Calculated properties

HSE06 predicts that orthorhombic Gd$_2$TiO$_5$ has a phonon mean free path at 50% cumulative lattice thermal conductivity at 300 K (BTE, HSE06) of 67.2 nm and a fractional four-phonon scattering rate Γ$_4$/Γ$_{tot}$ of heat-carrying phonons at 300 K from the HSE06 Boltzmann transport equation (BTE) of 3.6 %.
HSE06 gives orthorhombic mercury beryllium telluride Hg$_2$BeTe$_3$ (#36) a phonon mean free path at 50% cumulative lattice thermal conductivity at 300 K (BTE, HSE06) of 116.6 nm, an orientation-averaged phonon thermal conductivity at 300 K excluding phonon-isotope scattering (BTE with the HSE06 hybrid functional) of 1.26 W/m-K and a fractional four-phonon scattering rate Γ$_4$/Γ$_{tot}$ of heat-carrying phonons at 300 K from the HSE06 Boltzmann transport equation (BTE) of 24.6 %.
HSE06 gives monoclinic Cu2 Ni1 O5 Si1 (#12) a phonon mean free path at 50% cumulative lattice thermal conductivity at 300 K (BTE, HSE06) of 51.0 nm and a fractional four-phonon scattering rate Γ$_4$/Γ$_{tot}$ of heat-carrying phonons at 300 K from the HSE06 Boltzmann transport equation (BTE) of 15.4 %.
HSE06 gives orthorhombic calcium vanadium oxide CaV$_4$O$_{10}$ (#25) a phonon mean free path at 50% cumulative lattice thermal conductivity at 300 K (BTE, HSE06) of 13.3 nm, a fractional four-phonon scattering rate Γ$_4$/Γ$_{tot}$ of heat-carrying phonons at 300 K from the HSE06 Boltzmann transport equation (BTE) of 16.5 % and a ratio of polycrystalline to single-crystal lattice thermal conductivity for 50 nm grains at 300 K in HSE06 of 68.9 %.
HSE06 gives monoclinic lithium nickel oxide LiNi$_3$O$_4$ (#12) a phonon mean free path at 50% cumulative lattice thermal conductivity at 300 K (BTE, HSE06) of 48.2 nm and a fractional four-phonon scattering rate Γ$_4$/Γ$_{tot}$ of heat-carrying phonons at 300 K from the HSE06 Boltzmann transport equation (BTE) of 11.9 %.
HSE06 predicts that orthorhombic holmium osmium oxide Ho$_3$OsO$_7$ (#20) has a phonon mean free path at 50% cumulative lattice thermal conductivity at 300 K (BTE, HSE06) of 27.9 nm and a fractional four-phonon scattering rate Γ$_4$/Γ$_{tot}$ of heat-carrying phonons at 300 K from the HSE06 Boltzmann transport equation (BTE) of 22.6 %.
HSE06 gives orthorhombic scandium copper selenide Sc$_2$CuSe (#63) a phonon mean free path at 50% cumulative lattice thermal conductivity at 300 K (BTE, HSE06) of 10.8 nm and a fractional four-phonon scattering rate Γ$_4$/Γ$_{tot}$ of heat-carrying phonons at 300 K from the HSE06 Boltzmann transport equation (BTE) of 10.9 %.
HSE06 gives EuGd2Te4 (P2/m) a phonon mean free path at 50% cumulative lattice thermal conductivity at 300 K (BTE, HSE06) of 17.4 nm and a fractional four-phonon scattering rate Γ$_4$/Γ$_{tot}$ of heat-carrying phonons at 300 K from the HSE06 Boltzmann transport equation (BTE) of 8.0 %.
HSE06 predicts that aragonite-type europous carbonate has a phonon mean free path at 50% cumulative lattice thermal conductivity at 300 K (BTE, HSE06) of 14.3 nm and a fractional four-phonon scattering rate Γ$_4$/Γ$_{tot}$ of heat-carrying phonons at 300 K from the HSE06 Boltzmann transport equation (BTE) of 12.8 %.
HSE06 gives monoclinic Co1 O10 P2 Ti2 (#14) a phonon mean free path at 50% cumulative lattice thermal conductivity at 300 K (BTE, HSE06) of 20.8 nm and a fractional four-phonon scattering rate Γ$_4$/Γ$_{tot}$ of heat-carrying phonons at 300 K from the HSE06 Boltzmann transport equation (BTE) of 8.1 %.
HSE06 gives AgHf4N3 (R-3m) a phonon mean free path at 50% cumulative lattice thermal conductivity at 300 K (BTE, HSE06) of 18.1 nm, a fractional four-phonon scattering rate Γ$_4$/Γ$_{tot}$ of heat-carrying phonons at 300 K from the HSE06 Boltzmann transport equation (BTE) of 16.0 % and a HSE06 isotope effect P = κ$_{pure}$/κ$_{nat}$ − 1 on the lattice thermal conductivity at 300 K of 3.37 %.
HSE06 gives trigonal As2 Mn1 O6 (#162) a phonon mean free path at 50% cumulative lattice thermal conductivity at 300 K (BTE, HSE06) of 32.5 nm and a fractional four-phonon scattering rate Γ$_4$/Γ$_{tot}$ of heat-carrying phonons at 300 K from the HSE06 Boltzmann transport equation (BTE) of 8.0 %.
HSE06 predicts that cubic Ni$_2$GeO$_4$ (nickel orthogermanate) (#227) has a phonon mean free path at 50% cumulative lattice thermal conductivity at 300 K (BTE, HSE06) of 188.6 nm, a fractional four-phonon scattering rate Γ$_4$/Γ$_{tot}$ of heat-carrying phonons at 300 K from the HSE06 Boltzmann transport equation (BTE) of 3.4 % and a HSE06 isotope effect P = κ$_{pure}$/κ$_{nat}$ − 1 on the lattice thermal conductivity at 300 K of 3.09 %.
HSE06 predicts that trigonal potassium nickel gallium fluoride KNiGaF$_6$ (#149) has a phonon mean free path at 50% cumulative lattice thermal conductivity at 300 K (BTE, HSE06) of 12.2 nm and a fractional four-phonon scattering rate Γ$_4$/Γ$_{tot}$ of heat-carrying phonons at 300 K from the HSE06 Boltzmann transport equation (BTE) of 12.7 %.
HSE06 gives SrFeN2 (P-1) a phonon mean free path at 50% cumulative lattice thermal conductivity at 300 K (BTE, HSE06) of 20.0 nm and a fractional four-phonon scattering rate Γ$_4$/Γ$_{tot}$ of heat-carrying phonons at 300 K from the HSE06 Boltzmann transport equation (BTE) of 9.0 %.
HSE06 gives tavorite-type vanadium fluorophosphate a phonon mean free path at 50% cumulative lattice thermal conductivity at 300 K (BTE, HSE06) of 27.8 nm, a fractional four-phonon scattering rate Γ$_4$/Γ$_{tot}$ of heat-carrying phonons at 300 K from the HSE06 Boltzmann transport equation (BTE) of 11.3 % and a ratio of polycrystalline to single-crystal lattice thermal conductivity for 50 nm grains at 300 K in HSE06 of 60.5 %.
HSE06 gives BaMgCrF7 (P21/c) a phonon mean free path at 50% cumulative lattice thermal conductivity at 300 K (BTE, HSE06) of 21.9 nm and a fractional four-phonon scattering rate Γ$_4$/Γ$_{tot}$ of heat-carrying phonons at 300 K from the HSE06 Boltzmann transport equation (BTE) of 7.0 %.
HSE06 predicts that hexagonal Gd6 Mn1 Po2 (#189) has a phonon mean free path at 50% cumulative lattice thermal conductivity at 300 K (BTE, HSE06) of 11.2 nm and a fractional four-phonon scattering rate Γ$_4$/Γ$_{tot}$ of heat-carrying phonons at 300 K from the HSE06 Boltzmann transport equation (BTE) of 7.4 %.
HSE06 gives orthorhombic Sr$_2$CuO$_3$ (distrontium copper trioxide) (#71) a phonon mean free path at 50% cumulative lattice thermal conductivity at 300 K (BTE, HSE06) of 27.4 nm and a fractional four-phonon scattering rate Γ$_4$/Γ$_{tot}$ of heat-carrying phonons at 300 K from the HSE06 Boltzmann transport equation (BTE) of 5.7 %.
HSE06 predicts that monoclinic manganese metagermanate has a phonon mean free path at 50% cumulative lattice thermal conductivity at 300 K (BTE, HSE06) of 31.4 nm and a fractional four-phonon scattering rate Γ$_4$/Γ$_{tot}$ of heat-carrying phonons at 300 K from the HSE06 Boltzmann transport equation (BTE) of 9.4 %.
HSE06 predicts that monoclinic barium calcium chromium fluoride BaCaCrF$_7$ (#14) has a phonon mean free path at 50% cumulative lattice thermal conductivity at 300 K (BTE, HSE06) of 7.9 nm and a fractional four-phonon scattering rate Γ$_4$/Γ$_{tot}$ of heat-carrying phonons at 300 K from the HSE06 Boltzmann transport equation (BTE) of 15.0 %.
HSE06 predicts that orthorhombic manganese vanadium oxide MnV$_2$O$_5$ (#63) has a phonon mean free path at 50% cumulative lattice thermal conductivity at 300 K (BTE, HSE06) of 46.6 nm and a fractional four-phonon scattering rate Γ$_4$/Γ$_{tot}$ of heat-carrying phonons at 300 K from the HSE06 Boltzmann transport equation (BTE) of 6.1 %.
HSE06 gives orthorhombic scandium gallium phosphide Sc$_2$GaP (#63) a phonon mean free path at 50% cumulative lattice thermal conductivity at 300 K (BTE, HSE06) of 24.5 nm and a Γ$_{4ph}$/Γ$_{total}$ of heat-carrying phonons (HSE06, 300 K) of 9.2 %.
HSE06 gives triclinic copper zinc vanadium oxide CuZn$_2$V$_2$O$_8$ (#2) a phonon mean free path at 50% cumulative lattice thermal conductivity at 300 K (BTE, HSE06) of 38.4 nm and a fractional four-phonon scattering rate Γ$_4$/Γ$_{tot}$ of heat-carrying phonons at 300 K from the HSE06 Boltzmann transport equation (BTE) of 8.8 %.
HSE06 predicts that Gd3InO6 (R-3) has a phonon mean free path at 50% cumulative lattice thermal conductivity at 300 K (BTE, HSE06) of 109.2 nm and a fractional four-phonon scattering rate Γ$_4$/Γ$_{tot}$ of heat-carrying phonons at 300 K from the HSE06 Boltzmann transport equation (BTE) of 2.9 %.
HSE06 gives monoclinic lithium samarium osmium oxide LiSm$_2$OsO$_6$ (#14) a phonon mean free path at 50% cumulative lattice thermal conductivity at 300 K (BTE, HSE06) of 33.4 nm and a fractional four-phonon scattering rate Γ$_4$/Γ$_{tot}$ of heat-carrying phonons at 300 K from the HSE06 Boltzmann transport equation (BTE) of 8.6 %.
HSE06 predicts that trigonal Cr1 La1 O6 Te1 (#163) has a phonon mean free path at 50% cumulative lattice thermal conductivity at 300 K (BTE, HSE06) of 26.2 nm and a fractional four-phonon scattering rate Γ$_4$/Γ$_{tot}$ of heat-carrying phonons at 300 K from the HSE06 Boltzmann transport equation (BTE) of 4.9 %.
HSE06 predicts that Sr4MnTi3O12 (Im-3m) has a phonon mean free path at 50% cumulative lattice thermal conductivity at 300 K (BTE, HSE06) of 3.5 nm, a fractional four-phonon scattering rate Γ$_4$/Γ$_{tot}$ of heat-carrying phonons at 300 K from the HSE06 Boltzmann transport equation (BTE) of 16.5 % and a ratio of polycrystalline to single-crystal lattice thermal conductivity for 50 nm grains at 300 K in HSE06 of 87.9 %.
HSE06 gives CoMnV4O12 (C2) a phonon mean free path at 50% cumulative lattice thermal conductivity at 300 K (BTE, HSE06) of 6.6 nm and a fractional four-phonon scattering rate Γ$_4$/Γ$_{tot}$ of heat-carrying phonons at 300 K from the HSE06 Boltzmann transport equation (BTE) of 21.1 %.
HSE06 predicts that triclinic Ca1 Fe1 O14 P4 V1 (#1) has a phonon mean free path at 50% cumulative lattice thermal conductivity at 300 K (BTE, HSE06) of 32.1 nm and a fractional four-phonon scattering rate Γ$_4$/Γ$_{tot}$ of heat-carrying phonons at 300 K from the HSE06 Boltzmann transport equation (BTE) of 11.1 %.
HSE06 predicts that monoclinic Co1 Cu2 O5 Si1 (#12) has a phonon mean free path at 50% cumulative lattice thermal conductivity at 300 K (BTE, HSE06) of 33.7 nm and a fractional four-phonon scattering rate Γ$_4$/Γ$_{tot}$ of heat-carrying phonons at 300 K from the HSE06 Boltzmann transport equation (BTE) of 19.2 %.
HSE06 gives CoGa2S4 (I-4) a phonon mean free path at 50% cumulative lattice thermal conductivity at 300 K (BTE, HSE06) of 156.1 nm and a fractional four-phonon scattering rate Γ$_4$/Γ$_{tot}$ of heat-carrying phonons at 300 K from the HSE06 Boltzmann transport equation (BTE) of 6.9 %.